{"formula": "AlN(0001), with three F for every four top Al atoms", "case": "surface Al atom (bonded to F and 3 N; 1.7 Å below the adsorbate-free surface's top heavy atom; one of 2 alike) beside intact adsorbed SiCl4, coverage 1.00 per nm²", "xc": "r2SCAN ΔSCF on r2SCAN+rVV10 geometries", "remark": "its lab check passed, but had no case like this; the slab has an unscreened polarization field; at best metastable, as a reacted form is lower; a bond of the surface opens", "Al 2p3/2 XPS shift due to final-state effects, measured from the substrate's own peak [eV]": 0.41}